DFT results

At the HSE06+rVV10 on r2SCAN+rVV10 geometries level, free-standing monolayer 1H-MoTe2 with one Mo vacancy (sheet supercell, N_atoms = 62) shows a vacuum-referenced HOMO energy of -5.09 eV and a LUMO energy relative to the vacuum level of -4.28 eV.

At the r2SCAN+rVV10 level, Mo single atom on suspended monolayer h-BN containing a four-atom vacancy cluster (B + 3 nearest neighbours) (adsorbed state, 68-atom supercell of the sheet) shows an E_HOMO − E_vac (atom side) of -4.15 eV and a lowest unoccupied level relative to vacuum on the atom side of -2.68 eV.

At the HSE06+rVV10 on r2SCAN+rVV10 geometries level, free-standing pristine monolayer 1T-SnS2 shows a vacuum-referenced HOMO energy of -7.49 eV and a LUMO energy relative to the vacuum level of -4.97 eV.

According to r2SCAN+rVV10, one nickel atom on free-standing monolayer 1H-MoSe₂ with oxygen in place of one selenium of the upper face (adsorbed from above, 81-atom sheet supercell) has an E_HOMO − E_vac (atom side) of -5.07 eV and a lowest unoccupied level relative to vacuum on the atom side of -3.96 eV.

According to HSE06+rVV10 on r2SCAN+rVV10 geometries, single K atom on freestanding 1T-ZrS₂ monolayer with one S vacancy in the top S layer (adsorbed from above, 47-atom sheet supercell) (remark: the spin state depends on the k-mesh) has an E_HOMO − E_vac (atom side) of -4.34 eV and a lowest unoccupied level relative to vacuum on the atom side of -4.06 eV.

At the r2SCAN+rVV10 level, one Zr atom on suspended single-layer 1H-MoS₂ with a vacancy cluster of one Mo plus three nearest-neighbour S atoms, cut from the top face (adsorbed from above, 77-atom sheet supercell) shows an E_HOMO − E_vac (atom side) of -5.93 eV and a lowest unoccupied level relative to vacuum on the atom side of -5.64 eV.

At the HSE06+rVV10 on r2SCAN+rVV10 geometries level, single V atom on freestanding InSe monolayer with one Se vacancy in the top Se layer (adsorbed from above, 63-atom sheet supercell) shows an E_HOMO − E_vac (atom side) of -5.25 eV and a lowest unoccupied level relative to vacuum on the atom side of -3.94 eV.

According to r2SCAN+rVV10, single Al atom on suspended 1H-MoS₂ monolayer with a nearest opposite-face pair of S vacancies at 2% biaxial tension (adsorbed state, 79-atom supercell of the sheet) has an E_HOMO − E_vac (atom side) of -5.48 eV and a lowest unoccupied level relative to vacuum on the atom side of -4.86 eV.

According to HSE06+rVV10 on r2SCAN+rVV10 geometries, one Sr atom on free-standing pristine monolayer h-BN (where it lands, in a periodic sheet of 72 atoms) has an E_HOMO − E_vac (atom side) of -3.58 eV and a lowest unoccupied level relative to vacuum on the atom side of -1.37 eV.

At the HSE06+rVV10 on r2SCAN+rVV10 geometries level, single Sb atom on freestanding 1T-HfS₂ monolayer with one S vacancy in the top S layer (adsorbed from above, 47-atom sheet supercell) shows an E_HOMO − E_vac (atom side) of -6.03 eV and a lowest unoccupied level relative to vacuum on the atom side of -5.23 eV.

At the HSE06+rVV10 on r2SCAN+rVV10 geometries level, lone Rh atom on a substrate-free h-BN monolayer having a single vacancy at an B site (adsorbed state, 71-atom supercell of the sheet) shows an E_HOMO − E_vac (atom side) of -5.86 eV and a lowest unoccupied level relative to vacuum on the atom side of -2.45 eV.

According to r2SCAN+rVV10, Zn adatom on free-standing single-layer hexagonal BN with a four-atom vacancy (one N plus its three nearest neighbours) whose 6 rim atoms are singly H-terminated (adsorbed state, 74-atom supercell of the sheet) has an E_HOMO − E_vac (atom side) of -6.02 eV and a lowest unoccupied level relative to vacuum on the atom side of -1.54 eV.

According to r2SCAN+rVV10, lone Au atom on a substrate-free h-BN monolayer having a single vacancy at an B site (adsorbed state, 71-atom supercell of the sheet) has an E_HOMO − E_vac (atom side) of -5.37 eV and a lowest unoccupied level relative to vacuum on the atom side of -3.89 eV.

According to r2SCAN+rVV10, one Ti atom on free-standing monolayer 1H-MoS₂ with O substituting both S atoms of one column (adsorbed state, 81-atom supercell of the sheet) has an E_HOMO − E_vac (atom side) of -4.48 eV and a lowest unoccupied level relative to vacuum on the atom side of -4.09 eV.

According to r2SCAN+rVV10, one Fe atom on suspended single-layer 1H-MoSe₂ with two adjacent Se2 double vacancies, each an empty column (adsorbed state, 77-atom supercell of the sheet) has an E_HOMO − E_vac (atom side) of -5.25 eV and a lowest unoccupied level relative to vacuum on the atom side of -4.66 eV.

According to r2SCAN+rVV10, one Ni atom on free-standing monolayer 1H-WS2 with one W vacancy (where it lands, in a periodic sheet of 80 atoms) has an E_HOMO − E_vac (atom side) of -5.46 eV and a lowest unoccupied level relative to vacuum on the atom side of -4.90 eV.